Task: estimate the scalar-relativistic CCSD(T) result for a two-atom system of uncharged I and Ta in free space (lowest state found, referenced to the free atoms) (remark: not checked against measurements; lacks spin-orbit coupling, which matters here).
Answer: interatomic potential at 1.1 Å 199.1 eV, interatomic potential at 1.2 Å 132.3 eV, interatomic potential at 1.3 Å 89.34 eV, interatomic potential at 1.4 Å 60.66 eV, interatomic potential at 1.5 Å 40.19 eV and interatomic potential at 1.6 Å 26.01 eV

Q: What does HSE06 on r²SCAN geometries give for Ga-site Be at an IDB* on the (10-10) plane in hexagonal gallium(III) nitride [No. 186] (q = -1) (remark: not checked against measurements)?
A: The segregation energy at the site closest to the fault plane (negative = bound) is -0.153 eV.

Task: estimate the rev-vdW-DF2 result for the loss of one H atom from adsorbed CH3CH2CH2CH2 to the Mo(110) surface, leaving CH3CH2CHCH2* and H* (remark: not checked against measurements).
Answer: ΔEr (each adsorbed species calculated separately) -0.54 eV

Task: estimate the transition-state theory on rev-vdW-DF2//r²SCAN+rVV10 result for the reaction O-H* + MoCl5 → O-MoCl4* + HCl at a full inhibitor layer of isopropanol (bound by iPrOH + OH* → C3H7O* + H2O; 3.6 per nm²), less one molecule per cell, on a-Al2O3 slab with 7.2 surface OH per nm² (1.11 nm² supercell, gas pressure 10 Pa) (remark: not checked against measurements; one patch of a glass that a learned potential made; the slab has a lower form; with estimated vibrations).
Answer: log10(r_net / s⁻¹) per site at 250 °C, competing reactions neglected -2.3, log10(r_net / s⁻¹) per site at 400 °C, competing reactions neglected -2.3 and log10(r_net / s⁻¹) per site at 550 °C, competing reactions neglected -2.3

Task: estimate the harmonic transition-state theory on RPBE//rev-vdW-DF2 result for H loss from adsorbed Mo(NH2)I3 to give Mo(NH)I3* and H* on β-Mo2N(001) with Mo/N termination (remark: the program warned about an electronic state).
Answer: 300 °C reverse rate constant per site at unit coverages, log10(k/s⁻¹) 1.8

Task: estimate the LDA result for wurtzite GaN with Sr on 25% of the cation sites and Hf on 25% of the cation sites (stress-free, one quasi-random Ga24Sr12Hf12N48 cell, single domain) (remark: not checked against measurements).
Answer: e33 1.82 C/m², e31 -0.48 C/m², e15 -0.31 C/m² and piezoelectric stress constant e31,f of a clamped thin film -1.61 C/m²

Task: estimate the PBEsol + Landauer transport result for W at the (10-13)[1-210] symmetric tilt grain boundary in hcp Ru (substituting for Ru, 2.25 solute atoms per nm²) (remark: the same calculation in r2SCAN missed its lab check on pure metals' clean boundaries; may not be converged).
Answer: increase in resistance-area product over the clean boundary 0.058 fΩ m², RA product 0.378 fΩ m², mean electron reflectivity 39.8 % and G/A (Landauer) 1.052 ×10¹⁵ S/m²

Task: estimate the HSE06 result for cation-codoped polar orthorhombic ZrO2 containing Zn (3.12% of cation sites) and W (3.12% of cation sites) (cell and ions relaxed to zero stress, single Zr30ZnWO64 SQS cell, single-domain state, 1 along the long axis, 3 along P measured from the fluorite phase) (remark: not checked against measurements).
Answer: e33 -1.73 C/m², e31 -3.00 C/m², e32 -2.15 C/m², e15 -0.44 C/m² and e24 0.57 C/m²